Formula, Symmetry, Theory, Result
ordered Sr0.5Ca0.5Zn, "Fm-3m, No. 225", DFT-r2SCAN, interband ε2 (3 eV) 4.4; interband ε2 (5 eV) 4.0
SrPtZn2, R3m, DFT-r2SCAN, interband ε2 (3 eV) 4.9; interband ε2 (5 eV) 4.2
Nb2W, "I4/mmm, No. 139", DFT-r2SCAN, interband ε2 (0.5 eV) 44; interband ε2 (0.75 eV) 48; interband ε2 (1 eV) 31; interband ε2 (1.25 eV) 24; interband ε2 (1.5 eV) 22; interband ε2 (2 eV) 24
NdGa6, "P4/nbm, No. 125", DFT-r2SCAN, interband ε2 (0.5 eV) 28; interband ε2 (0.75 eV) 33; interband ε2 (1 eV) 40; interband ε2 (1.25 eV) 48; interband ε2 (1.5 eV) 42; interband ε2 (2 eV) 36